{"compound": "α-quartz GeO₂", "space_group": "#152", "system": "N dopant on an O site (N_O), charge +1, spin 1, about C1 symmetry, nucleus: Ge with 3 O at 1.71 to 1.73 Å and 1 N at 1.93 Å, 1.93 Å from the atom with the most spin", "method": "PBEsol on HSE06 geometries", "remark": "a lower, rearranged state exists", "⁷³Ge quadrupolar coupling constant [MHz]": -48.4, "∫(ρ↑ − ρ↓) dV over the atom's Voronoi cell [electrons]": -0.003}